Computed values

graphitic zinc oxide / DD-r²SCANH with spin-orbit coupling / difference between the lowest direct and fundamental band gaps (E_dir − E_g) in DD-r2SCANH 0.03 eV